CdI2-type PdTe2 (0001)/cubic Rb2TeCl6 (111) by r²SCAN+rVV10 with HSE06 band edges (remark: this method failed a lab check: a barrier's change between two metals on one substrate) -> n-type Schottky barrier 1.21 eV, p-type Schottky barrier 1.86 eV
orthorhombic TiSi (001)/hexagonal LiO (10-10) by r²SCAN+rVV10 with HSE06 band edges (remark: this method failed a lab check: a barrier's change between two metals on one substrate) -> n-type Schottky barrier 2.44 eV, p-type Schottky barrier 1.93 eV
ML MoSi2N4 in contact with In (001) by r²SCAN+rVV10 with HSE06 band edges (remark: this method failed a lab check: a barrier's change between two contacts, against spectra) -> n-type Schottky barrier 0.268 eV, p-type Schottky barrier 2.11 eV
cubic Nb3Ge (110)/1:2 ordered perovskite Ba3MgNb2O9 (11-20) by r²SCAN+rVV10 with HSE06 band edges (remark: this method failed a lab check: a barrier's change between two metals on one substrate) -> n-type Schottky barrier 0.151 eV, p-type Schottky barrier 4.11 eV